DFT results

r2SCAN predicts that Si₄TiV [#123] has a magnetic moment of 0.00 μB per atom.

r2SCAN predicts that NbO₃Rb [#9] has a magnetic moment of 0.00 μB per atom.

r2SCAN+rVV10 gives As₃Co₂La [#2] a magnetic moment of 0.09 μB per atom.

r2SCAN+rVV10 gives H₂InO₄Rh [#6] a magnetic moment of 0.00 μB per atom.

r2SCAN+rVV10 gives Si4SO10 [C2] a magnetic moment of 0.00 μB per atom.

r2SCAN+rVV10 predicts that ordered Hg₀.₄Cd₀.₆Se [#5] has a magnetic moment of 0.00 μB per atom.

HSE06 predicts that BiKO₆RuSc [#146] has a magnetic moment of 0.00 μB per atom.

r2SCAN predicts that Bi₂In₃Li₃ [#166] has a magnetic moment of 0.00 μB per atom.

r2SCAN+rVV10 gives ordered InAs₀.₈P₀.₂ [#87] a magnetic moment of 0.00 μB per atom.

r2SCAN predicts that Si₃W [#57] has a magnetic moment of 0.00 μB per atom.

r2SCAN gives Sm2Mn2AlGe2Si [Amm2] (remark: 4f moments left out) a magnetic moment of 0.00 μB per atom.

r2SCAN predicts that CuFe₂S₂Se₂Tl [#119] has a magnetic moment of 0.00 μB per atom.

r2SCAN predicts that Sn₂TiW [#12] has a magnetic moment of 0.00 μB per atom.

r2SCAN gives Fe5Pd6Pt7 [Pmm2] a magnetic moment of 1.14 μB per atom.

r2SCAN+rVV10 predicts that AgCu2AsS4 [I-42m] has a magnetic moment of 0.00 μB per atom.

r2SCAN predicts that B₈Rh₆Y₃Zr₄ [#191] has a magnetic moment of 0.00 μB per atom.